When C on O's site with added F near the interface of amorphous HfO2 on amorphous InGaZnO4 (6.1 Å into the amorphous InGaZnO4 from interface 1) is calculated with TASK (remark: one site in one model; a metastable level in HSE06; includes a wider rearrangement of the stack; the same calculation in HSE06 missed its lab check), the transition level above valence band of amorphous InGaZnO4 (+4/+3) is 0.22 eV.

We ran TASK on interstitial O near the interface of amorphous SiO2 on amorphous InGaZnO4 (1.8 Å into the amorphous SiO2 from interface 1, bonded to 2 Si at charge +2, bonded to 2 Si at charge -2) (remark: one site in one model; the same calculation in HSE06 missed its lab check) and found that its transition level above valence band of amorphous InGaZnO4 (0/-2) is 1.20 eV.

We ran HISS on N replacing O near the interface of an amorphous Al₂O₃ layer on amorphous InGaZnO₄ (0.4 Å deep in the a-Al₂O₃ layer measured from interface 2, bonded to 2 Al and 2 In) (remark: one site in one model; includes a wider rearrangement of the stack; an unsure charge correction; the same calculation in HSE06 missed its lab check) and found that its transition level above valence band of amorphous InGaZnO4 (+5/+4) is 1.56 eV and its transition level above valence band of amorphous InGaZnO4 (+4/+2) is 2.36 eV.